crystal & system & functional & remark & result \\
\hline
amorphous oxide with a metal composition of In:Ga:Zn = 3:1:2 & O atom (of a hydroxyl; neighbours Zn at 1.99 Å (which has 5 O), In at 2.21 Å (6 O), In at 2.45 Å (6 O); H at 0.967 Å; 0.97 Å from the defect) at interstitial H (charge +1; as a hydroxyl; nearest metals Zn at 2.5 Å, Ga at 2.5 Å, In at 2.6 Å, In at 2.8 Å and In at 2.9 Å) & LAK with a full core hole on r2SCAN geometries & such values missed their lab check; a learned potential made the glass & shift in the O K-edge absorption threshold with respect to the same atom without the defect 2.24 eV; O K-edge absorption centroid shift relative to the same atom without the defect 0.74 eV \\
gaseous Al(OH)3 & - & PBE0-D3(BJ) & - & permanent dipole moment 0.00 D; energy of the highest-lying occupied molecular orbital -9.12 eV; calculated HOMO–LUMO gap 8.18 eV; vibrational zero-point energy 108.9 kJ/mol; entropy at 298 K and standard pressure 305 J/(mol K); wavenumber of the strongest IR-active mode in the harmonic approximation 645 cm⁻¹ \\